Computed values

At the HSE06 level, GaAl2P3 [P3m1] (on the lattice of InAl2P3) shows a calculated direct band gap of 2.568 eV. According to r2SCAN, Ag$_{2}$CuAl$_{2}$ [Immm] has an electronic density of states near the Fermi level (within about 0.2 eV) of 0.285 states/eV per atom. According to rev-vdW-DF2, trigonal Ag₂PbPI [P3m1] (remark: without LO-TO splitting) has a highest optical phonon frequency at Γ of 274 cm^-1. At the GW (G₀W₀@PBE) level, AlB$_{3}$N$_{4}$ [P$\bar{6}$m2] shows a calculated direct band gap of 4.245 eV. According to r2SCAN, RuMoCN [P3m1] has an a of 2.871 Å, a cell length c of 11.30 Å, a theoretical density of 9.179 g/cm3 and a mean nearest-neighbour distance of 2.102 Å. At the GFN1-xTB (tight binding) level, white tin (tin) shows a frequency of the lowest Γ-point optical mode (negative values denote imaginary frequencies) of -53.93 cm^-1. According to PBEsol, ordered CdSe$_{0.25}$Te$_{0.75}$ [P4/mmm] has an average volume per atom of 26 Å³/atom. According to PET-OMAD-S (machine-learned potential), Si$_{5}$CGe$_{4}$ [R3m] (uniaxial strain ∥ [1$\bar{1}$00]: +3%, transverse dimensions constant) has an elastic strain energy of 7.603 meV atom⁻¹ and a uniaxial stress σ (positive in tension) of 4.110 GPa. At the PBE+D3(BJ) level, AlB$_{7}$N$_{8}$ [P$\bar{6}$m2] (under 3 GPa) shows a hole effective mass (harmonic mean over directions) of 1.348 mₑ. According to PBEsol, LiLaGeP2 [Pmmm] has a theoretical density of 4.953 g/cm3, a mean nearest-neighbour distance of 2.600 Å, an a of 3.946 Å, a lattice constant b of 4.053 Å, a cell length c of 5.878 Å and a mean bond length between the Ge site and its 8 nearest neighbours of 2.748 Å. According to PET-MAD-S 1.6 (machine-learned potential), CuAlMo2O8 [P2] has a frequency of the lowest Γ-point optical mode (negative values denote imaginary frequencies) of 116.3 cm^-1. According to PBE, 3C-germanium carbide has a calculated energy band gap of 1.7 eV. According to SevenNet-l3i5 (machine-learned potential), WRuIr2O8 [Pmmm] (-1.5% biaxial strain in the (001) plane) has an elastic strain energy of 8.654 meV atom⁻¹ and a mean biaxial stress (tension positive) of -8.147 GPa. At the PBE0 level, alpha-cesium perrhenate shows a calculated energy band gap of 6.5 eV. At the PBEsol level, NbMnSi [P-62m] (-3% biaxial strain in the (0001) plane) shows a (0001) out-of-plane strain of 4.887 %. At the HSE06@PBE level, ordered GaSe$_{0.125}$S$_{0.875}$ [P3m1] shows a calculated energy band gap of 2.2 eV. According to PBE+D4, RbAgO [I4/mmm] (remark: doubtful) has a hole effective mass (harmonic mean over directions) of 3.221 mₑ. At the PBE level, KGdCr2O6 [P4/mmm] shows a theoretical density of 5.911 g/cm3, a mean nearest-neighbour distance of 2.045 Å, an a of 3.866 Å, a cell length c of 7.450 Å and a mean bond length between the Cr site and its 6 nearest neighbours of 1.919 Å. At the PBE level, GaAl$_{4}$BN$_{6}$ [Cm] (under 3 GPa) shows a first-shell N bond distance (max.) of 1.962 Å and a relative volume variation of -1.426 %. At the HSE06@PBE level, hexagonal zinc selenide shows a calculated energy band gap of 2.1 eV. In the lab, it shows a band gap of 2.83 eV (wurtzite). At the PBE level, Ba$_{3}$ZrSn$_{2}$O$_{9}$ [P4/mmm] ((001)-plane biaxial strain: +2.4%, cell clamped out of plane) (remark: doubtful) shows a total (electronic + ionic) dielectric constant of 54. At the PBE+D3(BJ) level, HfSnS4 [P-3m1] (-1% uniaxial strain along [11-20]) shows an average lateral strain of 0.208 %. According to PBEsol, Hf$_{3}$Zr$_{4}$C$_{2}$N$_{5}$ [I4mm] (+1.6% (001) biaxial strain) has an a of 3.275 Å, a cell length c of 31.79 Å, a theoretical density of 9.688 g/cm3, a mean nearest-neighbour distance of 2.252 Å, a minimum first-shell coordination distance d$_{min}$ of C of 2.207 Å and a first-shell C bond distance (max.) of 2.335 Å. According to r2SCAN, MnFeF4 [P-4m2] has a highest spin moment of any atom of 4.630 μB.